When RaBaNH (R3̄m, #166) is calculated with r2SCAN+rVV10, the pressure coefficient of the mean refractive index is 32.25 10⁻³ per GPa, the stress-optical constant C_max is 73.6 per TPa, the maximum acousto-optical figure of merit n⁶p²/(ρv³) for longitudinal sound waves is 96.4 10⁻¹⁵ s³/kg and the Brillouin figure (n⁷p²/ρv)_max is 3604.1 10⁻⁹ m² s/kg. When the cobalt tantalum telluride Co₂TaTe₂ (Pnma, #62) is calculated with r2SCAN+rVV10, the maximum on-site magnetic moment is 1.12 Bohr magnetons, the spontaneous magnetization is 0.00 T, the magnitude of the spin polarisation P at the Fermi energy is 0.0 % and the energy gain of the FM state over the most stable alternative spin configuration is -20 meV per magnetic atom. We ran r2SCAN+rVV10 on Lu₂C₂Te (C2/m, #12) and found that its V/N is 18.2 A^3/atom. When the sodium arsenide NaAs (P2₁/c, #14) (gap: G0W0, wavelength: 589, thickness: 100) is calculated with an independent-particle absorption spectrum (r2SCAN, shifted to G0W0's gap), the calculated energy of the absorption threshold above the fundamental gap is 0.06 eV, the index of refraction n for 589 nm light is 3.42 and the refractive-index anisotropy at 589 nm is 0.648. When Li2SiS3 (Cmc21) is calculated with HSE06, the calculated minimum direct band gap is 4.35 eV. We ran anisotropic Eliashberg theory in PBEsol on the Sr-Au-Bi compound SrAuBi (P6₃mc, #186) and found that its superconducting critical temperature Tc (anisotropic Migdal–Eliashberg) is 0.0 K. We ran r²SCAN on ScOF (Imma, #74) and found that its ion-clamped dielectric constant is 3.04, its minimum optical vibrational frequency is 67 cm-1, its frequency of the highest optical mode at the Γ point (LO–TO splitting included) is 822 cm-1, its highest principal index of refraction is 1.94 and its largest principal component of the Born dynamical charge on scandium is 4.70 e. When Mg3Ti2B10 (P6/mmm) is calculated with r²SCAN, the crystal density is 3.35 g/cm3, the ΔE vs. competing phases is 5 meV per atom, the cohesive energy is 5.64 eV/atom and the density of states at the Fermi level is 0.13 per eV per atom.